Simulation summary

Calculations on SnGeIn4Te8 in P2/m with r²SCAN+rVV10 yield a mean distance from Ge to its 6 nearest neighbours of 2.986 Å and a mean distance from Sn to its 6 nearest neighbours of 3.068 Å.

With r²SCAN, we obtain for BaGaGeSb3 in P2_1/m a mean distance from Ge to its 6 nearest neighbours of 3.089 Å.

Calculations on Sc6SnGeS4 in C2/m with r²SCAN yield a mean distance from Ge to its 6 nearest neighbours of 2.723 Å and a mean distance from Sn to its 6 nearest neighbours of 2.848 Å.

With r²SCAN, we obtain for Ge3Te4 in C2/m a mean distance from Ge to its 6 nearest neighbours of 2.918 Å.

With r²SCAN, we obtain for GeO2 in C2/m a mean distance from Ge to its 6 nearest neighbours of 1.898 Å.